Computed values

Q: What does rev-vdW-DF2 give for Ru(C2H5)Cp(CO)2* → Ru(C2H4)Cp(CO)2* + H* on Ru(0001) with 7.5 co-adsorbed CO per nm² (surface cell area 1.59 nm²)?
A: The C-H bond length in the transition state (breaking bond) is 1.62 angstrom, the TS imaginary mode frequency with a frozen slab (absolute value) is 738 cm⁻¹, the total net Bader charge of the adsorbed species in the TS geometry is -0.58 e and the ZPE correction to the forward barrier is -0.16 eV.

Q: What does rev-vdW-DF2 give for the reaction Ir(CH2CHCHCH2)(Cp)* + O* → Ir(cyclo[CCHCHCHCH])(CH2CHCHCH2)* + OH* on Ir(100)?
A: The C-H bond length in the transition state (breaking bond) is 1.36 angstrom, the length of the forming H-O bond in the transition state is 1.45 angstrom, the TS imaginary mode frequency with a frozen slab (absolute value) is 994 cm⁻¹, the total net Bader charge of the adsorbed species in the TS geometry is -0.55 e and the ZPE correction to the forward barrier is -0.14 eV.